DFT results

| formula | space group | system | method | remark | result |
|---|---|---|---|---|---|
| NiSi | Pnma | interstitial H paired with C sitting off-centre in the Ni vacancy, MnP-type structure, 96-site supercell, separation 2.57 Å, 1 shared host neighbour, C with 4 Si and 1 Ni neighbours, H with 2 Ni and 2 Si neighbours | r²SCAN | - | change in relaxation volume upon pair formation -0.6 Å³; largest displacement among the host lattice atoms 0.34 Å; Bader charge on C -2.49 e; nearest C–Si separation 1.89 Å; off-center displacement of C 0.95 Å; Bader charge on H -0.42 e |
| amorphous In-Zn oxide (In:Zn = 1:3) | - | Zn atom (bonded to 4 O; 3.46 Å from the defect) at interstitial H (charge -1; as H on metal; nearest metals Zn at 1.5 Å, Zn at 1.8 Å, Zn at 2.1 Å, Zn at 2.7 Å and Zn at 3.1 Å) | r²SCAN | such values missed their lab check; a learned potential made the glass; usually not the lowest form at this charge | C_Q(⁶⁷Zn) -17.8 MHz; EFG asymmetry parameter η 0.43 |